With DFT (PBEsol), we obtain for the neutral H interstitial in orthorhombic CaI<sub>2</sub> (space group Pnnm) (24-atom cell, Ca-rich growth conditions) an E<sub>form</sub> of 2.0 eV.
With DFT (PBEsol), we obtain for a neutral native Se interstitial in trigonal HgZn<sub>3</sub>S<sub>3</sub>Se (space group P3m1) (relative to the pure elements, supercell of 32 atoms) an E<sub>form</sub> of 1.9 eV.
Calculations on a neutral Na vacancy in NaAlGe (space group P4/nmm) (24-atom cell, from the pure elements) with PET-OMat-S (machine-learned potential) yield an E<sub>form</sub> of 0.9 eV.
With PBEsol+D3(BJ), we obtain for the neutral Si vacancy (site 2 of 5) in monoclinic Si<sub>5</sub>C<sub>3</sub> (space group Pm) (32-atom cell, Si-rich growth conditions) (remark: doubtful: it includes the strain energy of another functional's geometry) an E<sub>form</sub> of 3.6 eV.